When a neutral zinc-on-mercury antisite in orthorhombic Zn3HgSTe3 [Amm2] (32-atom cell, from the pure elements) is calculated with PBEsol, the E_f is -0.65 eV.